Y2ScInN4 (Cm), -1% biaxial strain in the (001) plane by r2SCAN => V/N 13 Å³/atom
ScTaO4 (P-4m2) by PW91 => V/N 11 Å³/atom
Hf3Al3C5 (P63/mmc), -1% biaxial strain in the (0001) plane by CHGNet 0.3.0 (machine-learned potential) => V/N 12 Å³/atom
TiGe2O6 (C2), +1.5% biaxial strain in the (001) plane by PET-MAD-S 1.6 (machine-learned potential) => V/N 16 Å³/atom